First-principles data

Calculations on a complex of a C-site vacancy and C-site P (V_C–P_C) in 4H-SiC (4H polytype, charge +1, on the C site with 4 Si at 1.89 Å and the C site with 4 Si at 1.88 to 1.90 Å, atom: Si with 2 C at 1.87 Å, 1 P at 2.25 Å and 1 Si at 2.49 Å, 1.7 Å from the defect) with HSE06 ΔSCF on r2SCAN geometries (remark: such values missed their lab check; the frozen core may make Si's shifts 10 to 20% too large) yield a core-level Si 2p binding-energy shift (relative to the same site in the perfect crystal) of 0.12 eV and a core-level Si 2p binding-energy shift (relative to the mean over Si's sites in the perfect crystal) of 0.14 eV.

Calculations on CH3CH2CH2CH adsorbed on Al/Rh-terminated RhAl(110) with rev-vdW-DF2 yield a shortest bond from adsorbate C to surface Rh of 2.16 Å, a shortest bond from adsorbate C to surface Al of 2.19 Å, a shortest bond from adsorbate H to surface Al of 1.93 Å and a longest C-C bond length within the adsorbate of 1.54 Å.

With DFT (r2SCAN), we obtain for a single Cl atom inserted into amorphous TaN (in one cell, at the most stable site, with nearby atoms Ta 2.48, Ta 2.49, Ta 2.50, N 2.71, N 2.79, N 2.81, Ta 3.02 Å away) (remark: a most stable site has a host atom moved to another place, and a lower one may have been missed; a learned potential made the glass) a Bader charge of Cl of -0.71 e, a rough partial volume of Cl of 9.0 Å³ and a largest displacement of a host atom (one of N) of 1.80 Å.

Calculations on Si substituting for Mo at the coincidence interface of tetragonal MoSi2(110) with β-Si3N4(0001) (substituting for Mo 2.3 Å from the interface plane, one antisite atom per 0.53 nm², matched at 3:1 surface cells, rotated by 29.9°, Si3N4 strained by 3.1% and 2.8%) with DFT (r2SCAN) (remark: not checked against measurements; an idealized interface, with no sites tried inside the Si3N4; the two sides sheared, so it depends on the coverage; the antisite atom relaxes over 1 Å off that site) yield a segregation energy from a substitutional site in bulk MoSi2 (negative if bound) of -2.85 eV.

With HSE06 on r2SCAN+rVV10 geometries, we obtain for layer-ordered wurtzite AlN with B on 25% of cation sites, filling one basal plane after the next adjacent one (zero stress, Al36B12N48 supercell, lowest-energy unconstrained polarization switching path found for 48 formula units) (remark: not checked against measurements) a switching barrier of 59.2 meV per formula unit.

With HISS, we obtain for hydrogen interstitial (H_i) in a-In-Ga-Zn-O with In:Ga:Zn = 1:1:4 (remark: a learned potential made the glass; not checked against measurements; some of its traps are shallow in r2SCAN, and may ionise in a larger cell) a standard deviation over sites of the transition level (+1/-1) of 0.25 eV and a standard deviation over sites of the transition level (+1/-1, after any downhill hop at each charge) of 0.26 eV.

Calculations on a free-standing (100) slab, 1.21 nm thick, of TaAs (tantalum arsenide) [I41md, tetragonal] (7 ML thick) with PBEsol on rescaled r2SCAN geometries (remark: functionals differ widely on its moments) yield a density of states at the Fermi level of 0.469 states/(eV atom).

Calculations on the GeH2(SiH3)-SiH3 + HO2⁻ reaction in aqueous solution (Ge–Si bond oxidation, SiGe cluster model) (1 further explicit water, etchant at 1 mol/L, multistep oxidation) with ωB97M-V/C-PCM//B3LYP-D4 (remark: this method missed its lab check; with so few waters the separated reactants lie too high, so the etchant seems too reactive; ωB97M-V's barriers for Ge and SiGe are far above those from measured etch rates) yield a Gibbs energy barrier at 25 °C (largest rise from the reactants or any minimum reached first) of 35.5 kJ/mol and a log10 of the Eyring rate per bond in s⁻¹ (25 °C, 1 mol/L of etchant) of 6.6.

With PBEsol ΔSCF on r2SCAN+rVV10 geometries, we obtain for a C atom (bonded to H and 2 C) of intact adsorbed hexafluoroacetylacetone (enol) on monoclinic ZrO2(-111) hydroxylated to 4.5 bridged OH groups/nm² (adsorbate coverage of 0.75 per nm²) (remark: not checked against measurements; at best metastable, as a reacted form is lower; a bond of the surface opens) a core-level C 1s binding-energy shift (relative to C bonded to H and 2 C in gaseous Hhfac) of -2.16 eV.

With r2SCAN+rVV10, we obtain for tetrakis(dimethylamido)hafnium adsorbed on a full inhibitor layer of dichlorodimethylsilane (bound by SiMe2Cl2 + H* → SiC2H6Cl* + HCl; 2.8 per nm²) on non-crystalline SiO2 with 4.1 surface OH groups per square nanometer (simulation cell cross-section 1.45 nm²) (remark: one patch of a glass that a learned potential made; the slab has a lower form) a shortest distance from the molecule's Hf to an inhibitor's H of 3.03 Å, a height of the precursor's Hf above the undisturbed layer's top heavy atom of 2.5 Å and a net Bader charge of the adsorbed molecule of 0.01 e.

Calculations on In on Si's site in α-Si3N4 [P31c] (on the 6c site with 4 N neighbours at a mean 1.74 Å) with hybrid DFT (HSE06) yield a distance from the In atom to its nearest neighbour, N (charge +1) of 2.04 Å, a displacement of the In atom from the lattice site (charge +1) of 1.61 Å, a distance from the In atom to its nearest neighbour, N (charge -1) of 1.99 Å, a displacement of the In atom from the lattice site (charge -1) of 0.12 Å, a distance from the In atom to its nearest neighbour, N (charge -3) of 2.24 Å and a displacement of the In atom from the lattice site (charge -3) of 2.00 Å.

Calculations on W_Ti at the 180° (100) domain wall in tetragonal PbTiO3 (a and b constrained to SrTiO3 substrate values, total defect charge q = +2, defect at x, y, z = (0.5, 0.5, 0.5) in the non-polar parent phase cell, one per 65 Å² of wall area) with PBEsol on r2SCAN+rVV10 geometries (remark: not checked against measurements; uncorrected for its images' field, which can attract the wall) yield a binding energy to the wall (positive if they attract) of 0.034 eV and a size of its energy difference between the two domains of 0.001 eV.

Calculations on asymmetric coincidence-site-lattice GB in bcc W, Σ = 75, 52.2°, (3 -4 0)/(2 -11 10), with C interstitial (MLIP stability rank 70/135 (rank 1 most stable), solute coverage 0.66 atoms/nm²) with RPBE (remark: not checked against measurements) yield a segregation energy from its most stable site in bulk W (negative if bound) of -1.42 eV.

With hybrid DFT (HSE06), we obtain for a complex of H at an interstitial site and H at an interstitial site (H_i–H_i) in ferroelectric orthorhombic HfO2 (charge +1, spin 1/2, about C1 symmetry, nucleus: O with 4 Hf at 2.11 to 2.29 Å, 2.66 Å from the atom with the most spin) (remark: this charge is never the stable one; the electron may be partly the host's own) a net p spin on the atom (in its PAW sphere) of 0.034 electrons.

Calculations on *CH2CCH → *CH2CC + *H on the Al/Ir-terminated IrAl(110) facet with r2SCAN+rVV10//rev-vdW-DF2 (remark: not checked against measurements) yield a reaction energy (each species adsorbed separately) of 0.52 eV.

With transition-state theory on ωB97M-V//r2SCAN+rVV10, we obtain for the reaction O-H* + Ru(tmm)(CO)3 → O-Ru(CO)3(tmm·H)* (Ru(tmm)(CO)3 = tricarbonyl(trimethylenemethane)ruthenium) at a full inhibitor layer of acetylacetone (enol) (bound by Hacac + OH* → C5H7O2* + H2O; 3.1 per nm²) on amorphous Ta2O5 with 4.7 OH per nm² (1.27 nm² cell, gas at 10 Pa) (remark: not checked against measurements; one patch of a glass that a learned potential made; the product can fall back, so it assumes a further step that takes 1 s; the slab has a lower form; with estimated vibrations) a log10 of the net rate per site in s⁻¹, ignoring competing reactions (150 °C) of -14.8, a log10 of the net rate per site in s⁻¹, ignoring competing reactions (250 °C) of -14.5 and a log10 of the net rate per site in s⁻¹, ignoring competing reactions (350 °C) of -14.4.